First-principles data

Compound & Case & Functional & Remark & Result \\
\hline
Fm-3m Co(111) on R-3c Ga2O3(0001) & - & r2SCAN+rVV10 & - & shortest interatomic distance across the interface 2.52 Å; dipole potential step across the interface 0.10 eV \\
interstitial Cl at the InAs/GaSb(001) interface & 1.33×10¹⁴ per cm² & HSE06 hybrid DFT & - & interfacial interstitial energy relative to the main interface site 0.00 eV \\
cubic LaH2(111) on a hexagonal TlInS2(0001) substrate & - & r2SCAN+rVV10 & this method failed a lab check: work of separation & separation work 0.52 J/m2 \\
LaAlO3/Y0.5Bi0.5AlO3 heterojunction (substrate: LaAlO3(001)) & - & a dielectric-dependent hybrid + SOC & this method failed a lab check: barrier for electrons & conduction band offset (Y0.5Bi0.5AlO3 relative to LaAlO3) -0.389 eV \\
perovskite LaLuO3(100) on a fcc Au(110) substrate & - & r2SCAN+rVV10 & an idealized interface; this method failed its lab check & reciprocal of the frozen-ion interface capacitance per unit area 1.2 m²/F; ΔEOT (frozen ions) 0.4 Å \\
GaN(0001) covered by V3Pt & - & r2SCAN meta-GGA & - & γ_int 0.94 J/m2 \\
Hf2Si on Si(111) & - & r2SCAN with HSE06 band edges & this method failed its lab check & φBn 0.52 eV; φBp 0.60 eV \\
a-Hf0.9Si0.1O2/GaN stack & - & dielectric-dependent PBE0 & a learned potential made the glass & theoretical Eg (insulator) 6.476 eV \\
Ba0.5Sr0.5HfO3/SrSnO3 heterojunction (substrate: SrSnO3(001)) & - & a dielectric-dependent hybrid + SOC & - & valence band offset (Ba0.5Sr0.5HfO3 relative to SrSnO3) 0.241 eV; theoretical bandgap of Ba0.5Sr0.5HfO3 5.987 eV; theoretical bandgap of SrSnO3 4.281 eV \\
Si(001) covered by Sc5Si3, with Sr segregated at the interface & - & r2SCAN with HSE06 band edges & this method failed its lab check & φBn 0.09 eV; φBp 1.03 eV \\
GaAs(110) covered by Gd & - & r2SCAN meta-GGA & - & γ_int -3.02 J/m2 \\
NbGa3 on BeTe(001) & - & r2SCAN meta-GGA & - & γ_int 0.93 J/m2 \\